Calculated properties

rutile-type TiO2–HfO2 superlattice with (101) interfaces, 3 and 1 cation planes in turn, stress-free, space group P21/c, the ideal rutile cell's axes | DFT-LDA (remark: the same calculation in PBEsol on the r2SCAN+rVV10 structure missed its lab check; the rutile cell can't hold a distortion that may lower it) | ion-clamped dielectric constant in the a direction: 6.58 | bb component of the electronic dielectric tensor: 6.67 | optical dielectric constant along the c axis: 7.63
wurtzite zinc oxide, Co(Zn) defect, neutral, 3 unpaired electrons, 1e20 defects/cm³, 300 K, relaxation-time approximation | HSE06 (partly with r2SCAN force constants) + T-matrix and Boltzmann transport (remark: the same calculation in r2SCAN missed its lab check; leaves out scattering by the defect's spin or reorientation; the change in the bonds probably reaches beyond the atoms calculated) | ν at 50% cumulative κL: 2.2 THz | MFP below which phonons contribute 50% of the lattice thermal conductivity: 170 nm
amorphous Ga-Zn mixed oxide with a molar Ga-to-Zn ratio of 5:1, O atom (bonded to 3 Ga; 2.78 Å from the defect) at an O vacancy holding one H (charge +1; as H on metal; the missing O was bonded to 2 Ga and 1 Zn; nearest metals Ga at 2.0 Å, Ga at 2.0 Å, Zn at 2.6 Å, Ga at 3.1 Å and Ga at 3.3 Å) | r2SCAN meta-GGA (remark: not checked against measurements; a learned potential made the glass; without the cell's charged background, about 0.2 eV higher per unit of positive charge; with the core hole its sign may differ) | O 1s XPS binding energy shift (initial-state approximation) referenced to the mean of all O sites in the defect-free film: 0.03 eV | initial-state ΔBE(O 1s) vs. the same atom without the defect: 0.13 eV
reaction Ru(CH2CHCH2)2(cod)* → Ru(CH2CHCH2)(CH2CHCH)(cod)* + H* on Ru(0001) precovered with 7.5 CO per nm², 1.59 nm² cell, cod: 1,5-cyclooctadiene | harmonic transition-state theory on RPBE//rev-vdW-DF2 (remark: may be too fast, as any rise to the separated fragments isn't counted; the reactant is unbound in this method, so this means little) | log10 k_fwd (s⁻¹) at 200 °C: 7.3 | log10 k_fwd (s⁻¹) at 300 °C: 8.3 | log10 k_fwd (s⁻¹) at 400 °C: 9.0
the aqueous cleavage of the Sn-O bond of Sn(OH)3-OGa(OH)2(H2O) (a cluster model of an oxide of In, Ga, Zn or Sn, such as IGZO or ITO) by acid hydrolysis with H3O⁺, 3 further explicit waters, etchant at 1 mol/L, hydrolysis | LC-ωPBE-D3(BJ)/SMD//B3LYP-D4 (remark: this method missed its lab check; includes the metal's uptake of water; the metal may hold too few waters; forms with a further bridge, which can be much lower, were left out) | reactant-complex free energy at 25 °C, referenced to the free reactants: -69.7 kJ mol⁻¹ | relative Gibbs free energy of the Sn–O cleavage TS at 25 °C (separated reactants = 0): -19.0 kJ mol⁻¹
the aqueous equilibrium [Co(H2O)6]²⁺ + C10H8N2 ⇌ [Co(C10H8N2)(H2O)4]²⁺ + 2 H2O, ligand, in any protonation state: 2,2′-bipyridine | PBE0-D3(BJ)/SMD//B3LYP-D4 with 12 explicit outer waters (remark: the same calculation in ωB97M-V/SMD missed its lab check; the method's mean absolute error on like measurements is 3.3 log units) | log₁₀ K_bind (25 °C): 12.6
a single Al adatom on Ir(111) under 3% of biaxial compression | transition-state theory on PBEsol with r2SCAN+rVV10's prefactor (remark: not checked against measurements; only a scale, as the barrier is under 3 kT) | Γ_hop per path in the easiest direction at 400 °C: 2.2e+11 s⁻¹
gaseous InH(NMe2), name: (dimethylamido)hydridoindium | binary-encounter-Bethe (BEB) theory on Hartree-Fock orbitals with an ωB97M-V threshold (remark: this method missed its lab check) | maximum total electron-impact ionization cross section: 12.5 Å²
amorphous In-Ga-Zn-O (In:Ga:Zn = 2:1:2), Zn atom (bonded to 4 O; 3.63 Å from the defect) at interstitial H (charge -1; as a hydroxyl; nearest metals Zn at 2.5 Å, In at 2.8 Å, In at 3.0 Å, In at 3.1 Å and Zn at 3.2 Å) | r2SCAN meta-GGA (remark: such values missed their lab check; a learned potential made the glass; metals trap two of the electrons, and in HSE06 such forms are almost never as stable as charge +1) | electric quadrupole interaction constant C_Q(⁶⁷Zn): -16.7 MHz | quadrupole asymmetry parameter η: 0.53
amorphous MgAl2O4, one triplet O2 molecule, at one cell's bottleneck, centred 1.03 Å from the nearest atom of the undisturbed glass, closest contact O to Al 1.90 Å, at the transition state | r2SCAN+rVV10 (remark: a learned potential made the glass; bonds of the glass change; the search can miss sites where the gas takes an electron or reacts; for the intact gas, which may also react with the glass; the gas reacts beyond the saddle; the barrier is only a lower bound for its path; the gas is partly an ion, which semilocal DFT favours; some of the gas's spin passes to the glass; a lower path may be missing) | molecular Bader charge: -1.00 e | guest-to-free-molecule spin moment ratio: 0.45 | intramolecular bond length: 1.359 Å | greatest distance moved by any atom of the glass: 1.76 Å | distortion energy of the glass matrix: 4.21 eV | locked-in strain energy following removal of the guest species: 0.53 eV
bare Mo(110), band of the O-H stretch of OH bonded to three Mo (one mode per cell) at the reacting site after the step H2O → OH* + H* (H2O dissociates at a bond to H), 1.1 nm² cell | r2SCAN+rVV10 (remark: the product may have lower forms) | mean bond length ⟨r⟩ of the stretching bonds: 0.964 Å | k∥ (Cartesian, interatomic, along the bond): 48.6 eV/Å²
amorphous In-Ga mixed oxide with a molar In-to-Ga ratio of 1:5, Ga atom (bonded to 4 O; 3.91 Å from the defect) at interstitial H (charge -1; as H on metal; nearest metals Ga at 1.5 Å, Ga at 2.6 Å, Ga at 2.7 Å, In at 2.8 Å and Ga at 3.1 Å) | r2SCAN meta-GGA (remark: not checked against measurements; a learned potential made the glass; usually not the lowest form at this charge; includes a lasting rearrangement of the glass; without the cell's charged background, about 0.2 eV higher per unit of positive charge; with the core hole its sign may differ) | Ga 1s XPS binding energy shift (initial-state approximation) referenced to the mean of all Ga sites in the defect-free film: 0.16 eV | initial-state ΔBE(Ga 1s) vs. the same atom without the defect: 0.03 eV
amorphous In-Ga-Zn-O (In:Ga:Zn = 1:4:1), Ga atom (bonded to 5 O; 3.85 Å from the defect) at an O vacancy holding two H (charge 0; as two H on metals; the missing O was bonded to 3 Ga and 1 Zn; nearest metals Ga at 1.7 Å, Ga at 2.0 Å, Ga at 2.4 Å, Zn at 2.7 Å and Ga at 3.5 Å) | r2SCAN meta-GGA (remark: such values missed their lab check; a learned potential made the glass) | ⁷¹Ga quadrupolar coupling constant C_Q: 11.8 MHz | quadrupole asymmetry parameter η: 0.80
tetragonal perovskite barium titanate, Ce(Ti) defect, with the pure elements as reservoirs | r2SCAN with HSE06 band edges (remark: the perfect host is probably unstable at 0 K; not checked against measurements) | defect formation energy at mid-gap: 0.63 eV | favoured charge state with the Fermi energy at the middle of the band gap: 0.00 e
NiSi in Pnma, As-O pair (As on Si's site and O off-centre on a vacant Ni site), MnP type structure, 96-site supercell, 2.89 Å apart, on lattice sites 2.39 Å apart, sharing no host neighbours, O beside 3 Si | PBEsol on rescaled r2SCAN geometries (remark: not checked against measurements; may include binding to the vacancy beside O) | pair binding energy (positive when binding is favorable): 0.287 eV
B1-phase AlN with Zn occupying 4.17% and Sn occupying 4.17% of cation sites, stress-free, one quasi-random Al44Zn2Sn2N48 cell | r2SCAN+rVV10 | effective CN of N: 5.9 | average length of bonds to N: 2.034 Å